First-principles data

Compound & Case & Theory & Remark & Zr 3d5/2 core-electron binding energy (CEBE) from the adsorbate-free substrate's vacuum level on a scale anchored to one measured line [eV] \\
\hline
bare monoclinic ZrO2(-111) & surface Zr atom (bonded to 6 O, and to O of the adsorbate; 1.4 Å below the adsorbate-free surface's top heavy atom; one of 2 alike) beside reacted hexafluoroacetylacetone (enol) (split into C5HF6O2 (on Zr) and H (on O)), coverage 0.75 per nm² & r2SCAN ΔSCF on r2SCAN+rVV10 geometries & its lab check passed, but had no case like this; its calibration, in a metal, may not carry over; other products may be lower; less sure for a transition metal in a compound & 186.84 \\